Calculated properties

[r2SCAN molecular dynamics] MgO(100) slab, bare before O was replaced by 2 Cl at 5.7 per nm², recoil ejection of MgCl from the surface, kick along the outward normal to the group MgCl as a whole with ligands that it shared with its neighbours, which has 5 Mg-Cl and 1 Cl-Mg bonds to the surface and whose Mg lies 1.42 Å below the highest atom, 1.41 nm² cell at 0 K, one trajectory after a recoil of 7.92 eV: angle of departure from the surface normal as the recoiling MgCl2 comes clear = 38 deg, in-plane COM kinetic energy of the outgoing MgCl2 as it escapes the surface = 0.39 eV, KE_rot + KE_vib of MgCl2 as it clears the surface = 0.71 eV, slab kinetic energy as MgCl2 clears the surface = 1.32 eV, maximum atomic displacement in the slab as the MgCl2 clears the surface = 3.20 angstrom